Computed values

r2SCAN+rVV10 predicts that ZnAl4As4Se (space group R3m) has a bulk modulus B0 of 75 GPa.

r2SCAN+rVV10 predicts that SnPa (space group #71) has a maximum on-site magnetic moment of 0.82 μB, a magnetic polarization J of 0.00 T, an unsigned degree of spin polarisation at EF of 0.00 % and an energy advantage of parallel spin alignment over the best alternative arrangement of -16 meV per magnetic atom.

DFT (r2SCAN) predicts that Rh6MnSc4Si6 (space group #229) has a bulk modulus B0 of 134 GPa.

DFT (r2SCAN) predicts that WN (space group #186) has a crystallographic density Dx of 16.21 g cm⁻³, an energy relative to competing phases of 216 meV/atom, an atomization energy per atom of 6.64 eV per atom and an electronic DOS g(EF) of 0.39 per eV per atom. Experimentally, WN (hexagonal, P-6m2) has a density of 15.94 g/cm³.

r2SCAN+rVV10 fit to orders, Monte Carlo predicts that GdHBr (space group R-3m) has a magnetic ordering temperature from energy mapping of 47 K.

r2SCAN+rVV10 predicts that the (010) surface of AuTh4As3 (space group #63) has a specific surface energy of 1.1 J m-2.

r2SCAN+U+rVV10 gives MoCoF6 (space group #148) a total magnetic moment per atom of 0.1 μ_B/atom.

DFT (r2SCAN) predicts that GaCa2PN4 (space group #82) has a total magnetic moment per atom of 0.0 μ_B/atom.

r2SCAN+U+rVV10 gives CuO (space group #142) a calculated minimum direct energy gap of 1.73 eV.

DFT (r2SCAN) predicts that Bi2O3 (space group Fdd2) (no spin) has a formation energy from the elements of -1.1 eV per atom. In the lab, Bi2O3 (monoclinic, P21/c) shows a formation enthalpy of -574 kJ/mol (298 K).

DFT (PBEsol) predicts that MgSi5 (space group Cmcm) has a total magnetic moment per atom of 0.0 μ_B/atom.

DFT (r2SCAN) gives ThFe2B2 (space group Fddd) a calculated bandgap of 0.0 eV.